Computed values

Within r2SCAN molecular dynamics, the recoil ejection of GeCl from the surface of Si0.5Ge0.5(100)-(2×1) with one H on each dimer atom, then H replaced by Cl at 6.5 per nm² (kick along the outward normal to the group GeCl as a whole, which has 2 Ge-Ge and 1 Ge-Si bonds to the surface and whose Ge lies 2.05 Å below the highest atom, 1.22 nm² cell at 0 K, one trajectory after a recoil of 7.012 eV) is found to have a maximum atomic displacement in the slab as the GeCl clears the surface of 1.31 Å.
Within r2SCAN molecular dynamics, the recoil ejection of TiF2 from the surface of initially bare TiN(100), then modified (N replaced by 3 F: 1.4 per nm²) (kick along the outward normal to the group TiF2 as a whole with ligands that it shared with its neighbours, which has 4 Ti-N and 4 F-Ti bonds to the surface and whose Ti lies 1.79 Å below the highest atom, 0.71 nm² cell at 0 K, one trajectory after a recoil of 9.158 eV) is found to have a maximum atomic displacement in the slab as the TiF2 clears the surface of 0.25 Å.